Computed values

With PBEsol+U, we obtain for Co2GdGe2 [I4/mmm] (+4.5% [001]/[100] shear strain) a magnetic moment of 0.00 μB/atom.
Calculations on Li3MgV2Pd18 [I4mm] with r2SCAN yield a magnetic moment of 0.09 μB/atom.
With PBEsol, we obtain for Al5CoPt4 [P4/mmm] (+3% [001]/[100] shear strain) a magnetic moment of 0.07 μB/atom.
With r2SCAN, we obtain for Cl6FeTl [R-3] (UUD spin structure) a magnetic moment of 0.21 μB/atom.
Calculations on CoSbTa5V [Pmm2] with HSE06 yield a magnetic moment of 0.42 μB/atom.
Calculations on Ir4MnMo3 [Cmmm] with optPBE-vdW yield a magnetic moment of 0.19 μB/atom.
Calculations on NdAlSi2 [P-3m1] with HISS yield a magnetic moment of 0.78 μB/atom.
With vdW-DF2, we obtain for Cr2PdTe6 [P-31m] (at 2 GPa) a magnetic moment of 0.56 μB/atom.
Calculations on FeAu [P4/mmm] with r2SCAN yield a magnetic moment of 1.54 μB/atom.
Calculations on GdScO3 (gadolinium scandate) [P6_3/mmc] with r2SCAN yield a magnetic moment of 1.40 μB/atom.
Calculations on CrMo2NPt [P4/mmm] with WC yield a magnetic moment of 0.09 μB/atom.
Calculations on BaMn4O7 [P6_3/m] with PBEsol (remark: not the ground state) yield a magnetic moment of 1.28 μB/atom.
With r2SCAN, we obtain for BiEuLi [P6_3/mmc] (keeping the LiBaBi lattice) a magnetic moment of 2.33 μB/atom.
Calculations on Mn2S6Ti [C2/m] (at 1 GPa) with LDA yield a magnetic moment of 0.58 μB/atom.
Calculations on MnO5Se [C2/c] with r2SCAN yield a magnetic moment of 0.43 μB/atom.
Calculations on Nb2Co [P-3m1] (on the lattice of Nb2Ru) with SCAN+rVV10 yield a magnetic moment of 0.49 μB/atom.
Calculations on Ba6Mn2N6O [R-3] with LDA yield a magnetic moment of 0.06 μB/atom.
Calculations on perovskite thallium manganese fluoride (uniaxially strained by +2% along [001]) with HSE06 yield a magnetic moment of 0.00 μB/atom.
Calculations on VOCl2 (vanadyl dichloride) [C2/m] with rev-vdW-DF2 (remark: doubtful: it relaxed to a cell whose proportions differ from the given one's by over 8%) yield a magnetic moment of 0.25 μB/atom.
Calculations on AsMgNi [F-43m] (keeping the NiZnAs lattice) with r2SCAN yield a magnetic moment of 0.00 μB/atom.
With HSE06, we obtain for FeCoPd6 [P4/mmm] (at 10 GPa) a magnetic moment of 0.98 μB/atom.
With PBEsol, we obtain for Al3Hf2Mn4 [P-3m1] (ferromagnetically ordered) a magnetic moment of 0.33 μB/atom.
Calculations on GaMn2O6V [R3] ((0001)-plane biaxial strain: -0.8%) with HSE06 yield a magnetic moment of 1.00 μB/atom.
Calculations on CrCs2F6Na [Fm-3m] with PBEsol yield a magnetic moment of 0.30 μB/atom.